DFT results

Compound & Space group & Case & Method & Calculated electronic band gap [eV] \\
\hline
trigonal AlBN$_{2}$ & P3m1, No. 156 & biaxial ε$_{∥}$ = +2.4%, (10-10) plane & hybrid DFT (HSE06) & 5.1 \\